Simulation summary

compound; space group; system; theory; remark; result
P diffusion along the fcc Cu Σ3[1-10](111) STGB; -; -; r2SCAN; this method missed its lab check; "migration barrier of the pair of substitutional P and a vacancy on Cu sites (along [1-10]) 0.60 eV; migration barrier of the pair of substitutional P and a vacancy on Cu sites (along [11-2]) 0.60 eV; migration barrier of the P interstitial or interstitialcy (along [1-10]) 0.32 eV; migration barrier of the P interstitial or interstitialcy (along [11-2]) 0.32 eV"
hydroxylated m-ZrO2(-111) with 4.5 bridging OH/nm²; -; "band of the Zr-O stretch of O bonded to Hf and Zr (mixed with the symmetric Hf-O stretch of O bonded to Hf and Zr; the higher in wavenumber of 2 such; one mode per cell) at the reacting site after the step O-H* + O-HfCl3* → (O)2HfCl2* + HCl (earlier: HfCl4 binds at O-H and loses Cl as HCl), cell area 1.3 nm²"; rev-vdW-DF2; "such values missed their lab check in r2SCAN+rVV10; the product may have lower forms"; harmonic wavenumber 710 cm-1
alpha-cristobalite SiO2 (101) surface carrying 4.9 × 10¹⁴ single silanols/cm²; -; "band of the bend of CH bonded to two C and Ru (mixed with the C-C stretch of CH bonded to two C and Ru; the highest in wavenumber of 5 such; 2 modes per cell) at the reacting site before the step O-Ru(C5H5)* + H2O + H2O → O-Ru(OH)* + CpH + H2O (earlier: RuCp2 binds at O-H and loses Cp as CpH), cell area 1.6 nm²"; r2SCAN+rVV10; such values missed their lab check in r2SCAN+rVV10; "harmonic wavenumber (intensity-weighted mean) 1413 cm-1; harmonic wavenumber with D in place of H 1293 cm-1"
reaction Co(acac)2* → Co(CH3C(O)CHC(CH2)O)(acac)* + H* on Si-terminated CoSi2(111) precovered with 4.7 I per nm²; -; 1.49 nm² cell, acac: acetylacetonate; rev-vdW-DF2; "this method missed its lab check on clean surfaces' barriers; the layer rearranges into a higher form than its reference, and a lower one may exist"; "activation barrier from the adsorbed reactant 0.61 eV; energy of the transition state relative to the gas-phase reactant -0.26 eV"
cation-deficient wurtzite ZnO with 2.08% of cation sites vacant to compensate Zr on 2.08% of cation sites; -; zero stress, one Zn46ZrO48 SQS supercell, best unconstrained minimum-energy path found for switching 48 f.u.; HSE06 on r2SCAN+rVV10 geometries; not checked against measurements; switching barrier 42.7 meV per formula unit
reactant complex of the gas-phase ligand exchange W((CH3)3CN)2(N(CH3)2)2 + AlH3 → WH((CH3)3CN)2(N(CH3)2) + AlH2(N(CH3)2); -; multiplicity = 1; PW6B95-D3(BJ)//ωB97X-D3(BJ); not checked against measurements; enthalpy at 298 K relative to the separated reactants -152.1 kJ/mol
hydroxylated α-Al2O3(0001), with 15.3 bridging OH per nm²; -; band of the symmetric Si-C stretch of CH3 bonded to Si (one mode per cell) at the reacting site after the step O-H* + SiMe3(NMe2) → O-SiMe3* + HNMe2, 1.4 nm² cell; r2SCAN+rVV10; the product may have lower forms; share of the named motion in the band 55 %
a single Ta adatom on bare GaN(10-10); -; -; HSE06+D3(BJ)//r2SCAN+rVV10; "the same calculation in r2SCAN+rVV10 missed its lab check on metal adatoms; the adatom is metastable, as it's lower once it enters or rearranges the surface"; adsorption energy from the free atom (negative if bound) -5.899 eV
amorphous ternary oxide containing indium and gallium in a mole ratio of 1 to 1; -; "In atom (bonded to 6 O; 3.90 Å from the defect) at interstitial H (charge -1; as H on metal; nearest metals In at 1.7 Å, Ga at 2.7 Å, In at 2.8 Å, Ga at 2.8 Å and Ga at 3.4 Å)"; LAK on r2SCAN geometries; "such values missed their lab check, which had only other elements; a learned potential made the glass; usually not the lowest form at this charge"; quadrupole coupling C_Q of ¹¹⁵In 131 MHz
monoclinic HfO2; P21/c; Ca on Hf's site next to N on O's site, charge +1, spin 1, on the O site with 3 Hf at a mean 2.08 Å, about C1 symmetry, nucleus: O with 3 Hf at 2.07 to 2.12 Å, 2.55 Å from the atom with the most spin; HSE06; -; "principal ¹⁷O hyperfine value (smallest in size) -3.69 MHz; principal ¹⁷O hyperfine value (middle in size) -3.84 MHz; principal ¹⁷O hyperfine value (largest in size) -19.2 MHz; core-polarization part of the isotropic ¹⁷O hyperfine coupling 4.10 MHz"
beta-silicon carbide; -; (B_C + V_C) complex, 3C structure, spin-1/2 center with net charge 0 and roughly Cs symmetry; PBEsol on HSE06 geometries; not a gapped ground state in this method; "net spin on all the B atoms 0.00 electrons; net spin on all the C atoms 0.29 electrons; net spin on all the Si atoms 0.71 electrons"
a free-standing (110) film of 4 cation layers cut from rutile (P42/mnm) SnO2; -; 2×1 cell, with 2 HF taken up on each face per 43 Å² cell; r2SCAN+rVV10; not checked against measurements; "mean cation Bader charge in cation layer 1 (counted from the surface, mean of both faces) 2.61 e; mean cation Bader charge in cation layer 2 (counted from the surface, mean of both faces) 2.60 e"
β-silicon nitride; -; (C_Si + Hf_Si) complex, M_tot = 1 μ_B at q = +1, M_tot = 0 μ_B at q = 0, metastable state at q = +1; DD-r2SCAN; -; "transition level above valence band (+1/0) 0.79 eV; transition level below conduction band (+1/0) 6.16 eV"
aqueous-phase scission of the silicon–germanium bond in Si(OH)3-Ge(GeH3)3 (a molecular model for SiGe) by HF; -; plus 3 explicit H2O, etchant conc. 1 M, proceeding associatively; ωB97M-V/SMD//B3LYP-D4; this method missed its lab check; Gibbs energy of the product complex relative to the separated reactants (25 °C) -91.2 kJ/mol
bcc W symmetric tilt Σ9 (114)/[1-10] GB with Re solute; -; solute concentration at the boundary of 1 atom/0.85 nm²; PBEsol; only its sign in r2SCAN was checked against measurements; Rice-Wang change in the work of separation per solute atom (negative if embrittling) (solute at its most stable site on either fracture surface) 0.33 eV
amorphous In-Ga-Zn oxide (In:Ga:Zn = 2:3:1); -; O atom (bonded to 2 In and 1 Ga at 1.88 to 2.16 Å), defect-free, quenched sample 4; r2SCAN; "such values missed their lab check; a learned potential made the glass"; "quadrupole coupling C_Q of ¹⁷O 5.36 MHz; field-gradient asymmetry η 0.31"
amorphous 5:1:6 indium-gallium-zinc oxide; -; "O atom (bonded to 1 In, 1 Ga and 2 Zn; 3.39 Å from the defect) at an O vacancy (charge 0; the missing O was bonded to 4 Zn; nearest metals Zn at 1.6 Å, Zn at 1.6 Å, Zn at 1.7 Å, Zn at 2.1 Å and Ga at 3.5 Å)"; LAK on r2SCAN geometries; "such values missed their lab check; a learned potential made the glass"; quadrupole coupling C_Q of ¹⁷O -1.47 MHz
bare silicon (111) in the adatom and rest-atom (2×2) reconstruction; -; "C atom (bonded to H and 2 C; one of 2 alike) of intact adsorbed pyridine, θ = 0.65 nm⁻²"; PBEsol ΔSCF on r2SCAN+rVV10 geometries; the real surface's full reconstruction is left out; core-level C 1s binding energy (from the vacuum level of the adsorbate-free surface, calibrated to one measured line) 288.94 eV
O vacancy with added N near the amorphous HfO2/amorphous SiO2 interface; -; z = 5.5 Å into amorphous HfO2, with z = 0 at interface 1; HSE06; "one site in one model; a metastable level; the defect moves or rebonds away from this site; includes a wider rearrangement of the stack; an unsure charge correction; this method missed its lab check"; "transition level above valence band of amorphous HfO2 (+4/+3) 2.55 eV; transition level above valence band of amorphous HfO2 (+3/+2) 2.08 eV"
Al at the coincidence interface of Cu(111) with two sheets of 2H-MoS2; -; most stable site, one solute atom per 1.04 nm², matched at 19:12 surface cells, rotated by 6.6°, MoS2 strained by -0.2% and -0.2%; r2SCAN+rVV10; an idealized interface, with no sites tried inside the MoS2; "shortest Al-Cu distance from the solute 2.52 Å; Bader charge of the Al solute 1.81 e; Voronoi volume of the Al solute 11.6 Å³"
2H-molybdenum diselenide; P63/mmc; Rh_Mo center; G₀W₀@r2SCAN + r2SCAN+rVV10 relaxation energies; "less sure for a partly filled d or f shell; not converged with the cell's size; not checked against measurements"; "transition level above valence band (+1/0) 0.43 eV; transition level above valence band (0/-1) 0.99 eV"
wurtzite aluminum nitride; P63mc; O_i center, M_tot = 0 μ_B at q = 0, M_tot = 1 μ_B at q = -1; HSE06; "one charge is never the lowest (negative U); one vibration describes it poorly; from an extrapolated curve; such values missed their lab check"; Huang Rhys factor (charge -1, from the geometry of charge 0) 84
CoCp(CO)2 adsorbed on Co/Si-terminated CoSi(100) precovered with 5.1 I per nm²; -; surface cell area 1.56 nm²; optB88-vdW//rev-vdW-DF2; the same calculation in rev-vdW-DF2 missed its lab check on clean surfaces; "adsorption energy (negative if bound) -0.61 eV; change in adsorption energy from the clean surface (positive if weaker) 1.66 eV"
the reaction Rh(MeCp)(chd)* → Rh(MeCp)* + chd* on Rh(111) precovered with 7.6 CO per nm²; -; 1.57 nm² cell, chd: 1,3-cyclohexadiene; harmonic transition-state theory on r2SCAN+rVV10//rev-vdW-DF2; "the same calculation in rev-vdW-DF2 missed its lab check on clean surfaces' barriers; the barrier may be too high, as the path starts above the reactants' lowest state; the slab's lower magnetic state isn't used; may be too fast, as any rise to the separated fragments isn't counted"; "log10 of the forward rate constant in s⁻¹ (200 °C) -0.6; log10 of the forward rate constant in s⁻¹ (300 °C) 1.6; log10 of the forward rate constant in s⁻¹ (400 °C) 3.2"